First-principles data

| crystal | space group | functional | result |
|---|---|---|---|
| HfZrC | C2/m | DFT-r2SCAN | density of states at the Fermi level with spin-orbit coupling 0.62 per eV per atom; E_coh with spin-orbit coupling 7.12 eV/atom |
| Ca2IrB10 | No. 55 | DFT-r2SCAN | density of states at the Fermi level with spin-orbit coupling 0.17 per eV per atom; E_coh with spin-orbit coupling 6.05 eV/atom |
| WCoNi2 | No. 119 | DFT-r2SCAN | density of states at the Fermi level with spin-orbit coupling 0.61 per eV per atom; E_coh with spin-orbit coupling 5.32 eV/atom |
| Co3Rh2Ir4 | No. 12 | DFT-r2SCAN | density of states at the Fermi level with spin-orbit coupling 0.99 per eV per atom; E_coh with spin-orbit coupling 5.53 eV/atom |
| MgPt4Zn3 | No. 139 | DFT-r2SCAN | density of states at the Fermi level with spin-orbit coupling 0.22 per eV per atom; E_coh with spin-orbit coupling 4.02 eV/atom |
| HfRh2Cu | P4/mmm | DFT-r2SCAN | density of states at the Fermi level with spin-orbit coupling 0.80 per eV per atom; E_coh with spin-orbit coupling 5.80 eV/atom |
| ReO2Br2 | I4/mmm | r²SCAN+rVV10 | density of states at the Fermi level with spin-orbit coupling 0.48 per eV per atom |
| Ca3Pt2As3 | Cmcm | DFT-r2SCAN | density of states at the Fermi level with spin-orbit coupling 0.24 per eV per atom |
| Tl4MnSc3Se8 | No. 166 | r²SCAN+rVV10 | density of states at the Fermi level with spin-orbit coupling 0.19 per eV per atom |
| Sc2AuIn | No. 123 | DFT-r2SCAN | density of states at the Fermi level with spin-orbit coupling 0.66 per eV per atom |
| MgIrGe2 | No. 63 | DFT-r2SCAN | density of states at the Fermi level with spin-orbit coupling 0.26 per eV per atom |
| CaHfNi2Al4 | No. 38 | DFT-r2SCAN | density of states at the Fermi level with spin-orbit coupling 0.45 per eV per atom; E_coh with spin-orbit coupling 4.47 eV/atom |
| CaPtAs2 | No. 10 | DFT-r2SCAN | density of states at the Fermi level with spin-orbit coupling 0.10 per eV per atom |
| PdTl2 | I4/mcm | DFT-r2SCAN | density of states at the Fermi level with spin-orbit coupling 0.42 per eV per atom |
| PdInSb | P42/mmc | DFT-r2SCAN | density of states at the Fermi level with spin-orbit coupling 0.32 per eV per atom |
| Rb2Cu2PuTe4 | No. 12 | r²SCAN+rVV10 | density of states at the Fermi level with spin-orbit coupling 0.48 per eV per atom |
| ScTi4Ir5 | No. 123 | DFT-r2SCAN | density of states at the Fermi level with spin-orbit coupling 0.82 per eV per atom; E_coh with spin-orbit coupling 6.41 eV/atom |
| Heusler Cu2HfAl | Fm-3m | DFT-r2SCAN | density of states at the Fermi level with spin-orbit coupling 0.29 per eV per atom; E_coh with spin-orbit coupling 4.71 eV/atom |
| Li4IrAgSn2 | No. 115 | DFT-r2SCAN | density of states at the Fermi level with spin-orbit coupling 0.35 per eV per atom |
| La2CoAu | No. 166 | DFT-r2SCAN | density of states at the Fermi level with spin-orbit coupling 0.38 per eV per atom |
| AuGaSb | No. 2 | DFT-r2SCAN | density of states at the Fermi level with spin-orbit coupling 0.31 per eV per atom |
| La8Sn2Ge | C2/m | DFT-r2SCAN | density of states at the Fermi level with spin-orbit coupling 1.04 per eV per atom |
| Y2FePt3Ge4 | P-4m2 | DFT-r2SCAN | density of states at the Fermi level with spin-orbit coupling 0.44 per eV per atom |
| RbAg2HfCl8 | No. 2 | r²SCAN+rVV10 | density of states at the Fermi level with spin-orbit coupling 0.16 per eV per atom |
| Ag3Au4Ge | No. 139 | DFT-r2SCAN | density of states at the Fermi level with spin-orbit coupling 0.27 per eV per atom |
| Y6Sn2AsTe3 | No. 12 | r²SCAN+rVV10 | density of states at the Fermi level with spin-orbit coupling 0.22 per eV per atom |
| TiNb3Sn2B2 | No. 156 | DFT-r2SCAN | density of states at the Fermi level with spin-orbit coupling 0.48 per eV per atom |
| Hf3TaAl8 | No. 160 | DFT-r2SCAN | density of states at the Fermi level with spin-orbit coupling 0.43 per eV per atom; E_coh with spin-orbit coupling 4.97 eV/atom |
| SrIrGa | No. 187 | DFT-r2SCAN | density of states at the Fermi level with spin-orbit coupling 0.40 per eV per atom |
| SrMo6Te6 | No. 174 | r²SCAN+rVV10 | density of states at the Fermi level with spin-orbit coupling 0.15 per eV per atom |
| Ba3FeSb2O9 | No. 12 | r²SCAN+U | density of states at the Fermi level with spin-orbit coupling 0.08 per eV per atom |
| Ni2TiTe3 | No. 11 | r²SCAN+rVV10 | density of states at the Fermi level with spin-orbit coupling 0.66 per eV per atom |